Task: estimate the GGA-PBEsol result for Hf2TaWC4 [C2/m, #12].
Answer: D(E) averaged from about 0.2 eV below to about 0.2 eV above E_F 0.308 states/eV per atom